Simulation summary

compound	space group	system	theory	DOS within ~0.4 eV of EF [states/eV per atom]
trigonal Ta2W2S7Te	P3m1	substitutional Nb impurity at the W site (next to 3 S and 3 Te), sublattice concentration 1/8	rVV10	0.499
monoclinic Ba2CaPt7B2	C2/m	-	r2SCAN-L	0.241
monoclinic Sn3Si5CGe7	Cm	-	HSE06 hybrid DFT	0.046
La4RhGa3	Pmm2	-	DFT (PBEsol)	0.978